Q: What does r2SCAN meta-GGA give for S on Ge's site next to Sb on Ge's site in diamond-cubic Ge in Fd-3m (at the measured lattice, charge +1) (remark: such values missed their lab check; one k-point can split like atoms by about 0.3 eV)?
A: The initial-state Ge 2p binding-energy shift from the perfect crystal (mean over 3 atoms 2.7 Å from the defect's centre) is 0.80 eV, the initial-state Ge 2p binding-energy shift from the perfect crystal (mean over 3 atoms 3.8 Å from the defect's centre) is 0.15 eV, the initial-state Ge 2p binding-energy shift from the perfect crystal (mean over 5 atoms 4.0 Å from the defect's centre) is 0.32 eV, the initial-state Ge 2p binding-energy shift from the perfect crystal (mean over 3 atoms 4.4 Å from the defect's centre) is 0.14 eV and the initial-state Ge 2p binding-energy shift from the perfect crystal (mean over 3 atoms 5.1 Å from the defect's centre) is 0.17 eV.